DFT results

Compound & Symmetry & System & Method & Remark & Vertical emission energy for recombination of a conduction band electron with the defect in charge state +1 [eV] & Vertical optical transition energy for electron ionization at q = 0 [eV] & Vertical emission energy for radiative hole capture at charge state 0 [eV] & Optical ionization energy (vertical) for hole detrapping from charge +1 [eV] \\
\hline
C & Fd-3m & Pd on C's site, net spin 1 μB at charge +1 and 2 μB at charge 0 & r2SCAN meta-GGA & the spin is unsure; such energies were too low in their lab check & 2.33 & 2.74 & 1.62 & 2.03 \\